First-principles data

r2SCAN gives the Hf-Ti-W compound HfTiW (Imma) a colour CIELAB (L*) of 79, a colour CIELAB (a*) of 0.00, a colour CIELAB (b*) of -6 and a colour CIELAB (C*) of 6.
r2SCAN predicts that α-MnAs (P63/mmc) has a colour CIELAB (L*) of 78, a colour CIELAB (a*) of 2, a colour CIELAB (b*) of 11 and a colour CIELAB (C*) of 11.
r2SCAN predicts that the Y-Cu-In compound Y₂Cu₂In (P4/mbm) has a colour CIELAB (L*) of 73, a colour CIELAB (a*) of 6, a colour CIELAB (b*) of 0.00 and a colour CIELAB (C*) of 6.
r2SCAN gives the Ca-Pt-Zn-Ga compound Ca₂Pt₄ZnGa₃ (P-4m2) a colour CIELAB (L*) of 84, a colour CIELAB (a*) of -1, a colour CIELAB (b*) of 6 and a colour CIELAB (C*) of 6.